r2SCAN meta-GGA run on tetragonal Pd5Ni (P4/mmm) finished: density of states within about 0.2 eV of the Fermi level = 1.106 states/eV per atom, spin polarisation near the Fermi level = -63.42 %, shear modulus (Hill average) = 50.99 GPa, Young's modulus (Hill average) = 140.1 GPa, elastic constant C11 = 275.1 GPa, elastic constant C12 = 113.1 GPa